{"formula": "TiO2", "sg": "#59", "xc": "r2SCAN+rVV10", "static relative permittivity": 29.6, "observed": "TiO2 (rutile, P42/mnm): static permittivity = 100 (298 K)"}
{"formula": "Al2BeS4", "sg": "#82", "xc": "r2SCAN", "static relative permittivity": 7.3}
{"formula": "KAgC2N2", "sg": "#163", "xc": "HSE06", "static relative permittivity": 3.7}
{"formula": "Au3Rb3P2", "sg": "#166", "xc": "r2SCAN+rVV10", "static relative permittivity": 11.4}
{"formula": "SrB2C2", "sg": "#140", "xc": "r2SCAN", "static relative permittivity": 17.8}
{"formula": "Sc2Ge2O7", "sg": "#92", "xc": "r2SCAN", "static relative permittivity": 13.2}
{"formula": "Hf3Rb2O7", "sg": "#10", "xc": "r2SCAN+rVV10", "static relative permittivity": 15.3}
{"formula": "Be2MgCl6", "sg": "#5", "xc": "r2SCAN+rVV10", "static relative permittivity": 4.8}
{"formula": "CuSeCN", "sg": "#186", "xc": "r2SCAN+rVV10", "static relative permittivity": 5.4}
{"formula": "TlI3", "sg": "#12", "xc": "r2SCAN+rVV10", "static relative permittivity": 32.1}
{"formula": "Cd2LiBrCl4", "sg": "#160", "xc": "r2SCAN+D4", "static relative permittivity": 7.2}
{"formula": "Nb2B2O7(C2O4)", "sg": "Cm", "xc": "r2SCAN+rVV10", "static relative permittivity": 6.2}
{"formula": "CsSbO3H2", "sg": "#11", "xc": "HSE06", "static relative permittivity": 7.4}
{"formula": "PdNa2As2", "sg": "#63", "xc": "r2SCAN+rVV10", "static relative permittivity": 19.9}
{"formula": "PbO", "sg": "P21/m", "xc": "r2SCAN+rVV10", "static relative permittivity": 34.2, "observed": "PbO (phase not stated): static permittivity = 25.9 (298 K, at 2 MHz)"}
{"formula": "FePTe", "sg": "P21/c", "xc": "r2SCAN", "static relative permittivity": 29.3}
{"formula": "In6WO12", "sg": "R-3", "xc": "r2SCAN", "static relative permittivity": 35.7}
{"formula": "Al2Lu3F15", "sg": "#167", "xc": "r2SCAN", "static relative permittivity": 5.9}
{"formula": "Li3KSe2", "sg": "#12", "xc": "PBEsol", "static relative permittivity": 12.2}
{"formula": "Li3AuS2", "sg": "Ibam", "xc": "r2SCAN+rVV10", "static relative permittivity": 9.0}
{"formula": "TlBi(IO3)4", "sg": "P21212", "xc": "r2SCAN+rVV10", "static relative permittivity": 19.4}
{"formula": "LuKF4", "sg": "#63", "xc": "r2SCAN", "static relative permittivity": 7.1}
{"formula": "GaNaBr4", "sg": "#88", "xc": "r2SCAN+rVV10", "static relative permittivity": 8.3}
{"formula": "Rb2TeI2Cl4", "sg": "#2", "xc": "r2SCAN+rVV10", "static relative permittivity": 8.7}